Computed values

r2SCAN meta-GGA gives oxygen-vacancy–fluorine complex near the interface of an amorphous HfO2 film on amorphous SiO2 (distance from interface 1 into the amorphous HfO2: 2.0 Å) (remark: one site in one model; not checked against measurements) a binding energy of F relative to interstitial F at 4.7 Å into the amorphous HfO2, positive for bound, E_F at the a-HfO2 CBM of -1.53 eV.